| Crystal | Symmetry | Theory | Remark | Result |
|---|---|---|---|---|
| NpAlGa | P3m1, trigonal | HSE | - | density of states within about 0.4 eV of the Fermi level 0.527 states/eV per atom; spin polarisation near the Fermi level 17.27 %; largest spin moment on one atom 3.728 μB |
| Zr₃IrCo₂ | P-3m1, trigonal | r²SCAN | - | density of states within about 0.4 eV of the Fermi level 0.538 states/eV per atom; spin polarisation near the Fermi level 46.49 %; largest spin moment on one atom 1.598 μB |
| Rh10SiGe5 | Pm | MS-PBEl | - | density of states within about 0.4 eV of the Fermi level 0.502 states/eV per atom |
| MnCo2Ni8 | C2/m | GGA-PBEsol | - | density of states within about 0.4 eV of the Fermi level 1.271 states/eV per atom; spin polarisation near the Fermi level -43.13 %; largest spin moment on one atom 3.059 μB |
| LaPdSb | P6₃/mmc, hexagonal | HSE | - | density of states within about 0.4 eV of the Fermi level 0.315 states/eV per atom |
| Ge₃Ga₂Te₆ | R-3m, rhombohedral | optB88-vdW | - | density of states within about 0.4 eV of the Fermi level 0.375 states/eV per atom |
| CrFe₆Ge₆ | P6/mmm, hexagonal | r²SCAN | - | density of states within about 0.4 eV of the Fermi level 0.424 states/eV per atom; spin polarisation near the Fermi level -22.51 %; largest spin moment on one atom 3.612 μB |
| LuPd₃Au | P1, triclinic | vdW-DF-cx | - | density of states within about 0.4 eV of the Fermi level 0.515 states/eV per atom |
| Cu₄Al | P2₁3, cubic | GGA-PBEsol | doubtful | density of states within about 0.4 eV of the Fermi level 0.307 states/eV per atom |
| TaVPt₂Se₈ | P-1, triclinic | SCAN+rVV10 | - | density of states within about 0.4 eV of the Fermi level 0.329 states/eV per atom; spin polarisation near the Fermi level 50.50 %; largest spin moment on one atom 1.826 μB |
| Ta₄ReWMnFe | Pmm2, orthorhombic | r²SCAN | - | density of states within about 0.4 eV of the Fermi level 0.561 states/eV per atom; spin polarisation near the Fermi level 16.84 %; largest spin moment on one atom 1.798 μB |
| TiW2Mo3Co7 | R3m | v2-sregTM | - | density of states within about 0.4 eV of the Fermi level 1.223 states/eV per atom; spin polarisation near the Fermi level -13.39 %; largest spin moment on one atom 1.293 μB |
| IrTl₂BiO₈ | Cmmm, orthorhombic | GGA-PBEsol | - | density of states within about 0.4 eV of the Fermi level 0.338 states/eV per atom; spin polarisation near the Fermi level 16.63 %; largest spin moment on one atom 0.598 μB |
| Ca₂Ag₇AuP₄ | Pm, monoclinic | GGA-PBEsol | - | density of states within about 0.4 eV of the Fermi level 0.174 states/eV per atom |
| WRh | Pmma, orthorhombic | r2SCAN+SOC | - | density of states within about 0.4 eV of the Fermi level 0.551 states/eV per atom |
| rhombohedral B₁₃N₂ | - | LAK | - | density of states within about 0.4 eV of the Fermi level 0.173 states/eV per atom |